Computed values

LaScOS2 [P4/nmm] / vdW-DF-cx / volume: 19.8 Å³ per atom